DFT results

According to transition-state theory on optB88-vdW//r²SCAN+rVV10 (no better than guessing on published processes), the initial uptake of MoO2Cl2 after the inhibitor ethanol (100 Pa; a layer with a one-molecule gap in each cell wherever it stays) on bare Mo(110) surface relative to amorphous Ta2O5 with 4.7 OH nm⁻² (precursor at 10 Pa) (remark: r2SCAN+rVV10 missed its lab check on sticking probabilities; first steps on ideal surfaces, not a film's selectivity; one patch of a glass that a learned potential made; the slab has a lower form; this approach missed its lab check on selectivity; uptake on Mo(110) is rough; uptake on Ta2O5 is rough) has a log10[uptake rate on Mo(110) / uptake rate on Ta2O5] at 250 °C of 0.8.